Calculated properties

Q: What does rVV10 give for selenium-site antimony in ordered In0.5Ga0.5S0.5Se0.5 (#187) (1 out of 8) (remark: doubtful: the moment doesn't fit the electron count, so bands are partly filled on this k-mesh)?
A: The net spin magnetisation per cell is 0.555 μ_B and the largest single-site spin moment (m_max) is 0.043 μ_B.

Q: What does r2SCAN give for tin-site bismuth in ordered Sn0.25Si0.75O2 (#71) (1 out of 4)?
A: The net spin magnetisation per cell is 1 μ_B and the largest single-site spin moment (m_max) is 0.153 μ_B.

Task: estimate the r2SCANh result for a neutral silicon vacancy (site 7 of 8) in ordered Ge0.2Si0.8 (#8) (supercell of 30 atoms) (remark: doubtful).
Answer: net spin magnetisation per cell 0.250 μ_B and largest single-site spin moment (m_max) 0.140 μ_B

Task: estimate the PBE+U result for copper-site magnesium in Cu2O (#224) (25% Mg substitution) (remark: doubtful).
Answer: net spin magnetisation per cell 0.000 μ_B and largest single-site spin moment (m_max) 0.000 μ_B